Formula  Functional  Remark  E_form per cation w.r.t. crystalline oxide [eV]
SiO2(amorphous)/HfO2(largely crystalline) with a layer of PO_x  r2SCAN meta-GGA  a learned potential made the glass  -0.727